Calculated properties

| Formula | Symmetry | System | Method | Result |
|---|---|---|---|---|
| GaPOS3 | P1 | neutral phosphorus antisite on the gallium site, 36-atom cell | optPBE-vdW | calculated widest DOS gap near the Fermi level EF 2.010 eV; calculated energy gap between occupied and unoccupied states 2.010 eV |
| Ta8Ga | Immm | - | r2SCAN | average DOS within approximately ±0.4 eV of the Fermi level 0.863 states/eV per atom |